When a Zn atom (bonded to 4 O; 2.64 Å from the defect) at interstitial H (charge -1; as a hydroxyl; nearest metals Zn at 2.4 Å, In at 2.6 Å, Zn at 2.6 Å, In at 2.7 Å and Zn at 2.9 Å) in amorphous indium gallium zinc oxide with an atomic ratio of In:Ga:Zn = 5:1:3 is calculated with r²SCAN (remark: not checked against measurements; a learned potential made the glass; it may ionize in a larger cell; metals trap two of the electrons, and in HSE06 such forms are almost never as stable as charge +1; includes a lasting rearrangement of the glass; without the cell's charged background, about 0.2 eV higher per unit of positive charge; with the core hole its sign may differ), the initial-state Zn 1s binding energy relative to the average for zinc in the defect-free film is -0.29 eV and the initial-state zinc 1s core-electron binding energy minus that of the same atom without the defect is 0.02 eV. We ran HSE06-D3(BJ)//r²SCAN+rVV10 on (dimethylamino)trimethylsilane adsorbed on NH₂-covered SiO₂(101) in the α-cristobalite phase with an areal density of 4.9 NH₂/nm² (1.63 nm² periodic slab model) (remark: not checked against measurements; the slab has a lower form; the surface is metastable, as it has a lower form) and found that its molecular adsorption energy, E(surface + molecule) − E(surface) − E(molecule) is -0.72 eV.